Q: What does r2SCAN meta-GGA give for a Ga atom (bonded to 4 O; 3.16 Å from the defect) at interstitial H (charge -1; as a hydroxyl; nearest metals Ga at 2.4 Å, Zn at 2.8 Å, In at 2.9 Å, Ga at 3.0 Å and Ga at 3.2 Å) in InGaZnO$_{4}$ in a low-density amorphous state at 5.24 g/cm³ (remark: such values missed their lab check; a learned potential made the glass; it may ionize in a larger cell; metals trap two of the electrons, and in HSE06 such forms are almost never as stable as charge +1; includes a lasting rearrangement of the glass)?
A: The quadrupole coupling C_Q of ⁷¹Ga is 15.2 MHz and the field-gradient asymmetry η is 0.49.

Task: estimate the DFT-LDA result for carbon-doped Hf$_{0.5}$Zr$_{0.5}$O$_{2}$ in the polar Pca2_1 phase, C on 6.25% of cation sites (zero stress, single Hf$_{15}$Zr$_{15}$C$_{2}$O$_{64}$ SQS, homogeneous polarization switching via the tetragonal phase) (remark: not checked against measurements; the tetragonal structure is distorted).
Answer: switching barrier 137.6 meV per formula unit, energy of the reversed state relative to the start, with the dopants left in place -1.5 meV per formula unit and spontaneous polarization (half the charge switched along c) 52.4 μC/cm²

Task: estimate the r2SCAN+rVV10 result for the etch step *CuCl + *Cl → CuCl2(g) (the Cu is an adatom, and takes Cl from the terrace) on Cu(111) + 1.1 Cl nm⁻² (terrace) (surface area of 0.88 nm² per cell) (remark: the saddle may be that of another motion).
Answer: Bader charge of the reacting Cl atom at the transition state -0.56 e

Q: What does r2SCAN+rVV10 with PBEsol's Born charges and ε∞ give for Ca$_{3}$O$_{7}$Zr$_{2}$ (Cmc2$_{1}$) (remark: not checked against measurements)?
A: The static dielectric constant (at 0 K) is 23.6.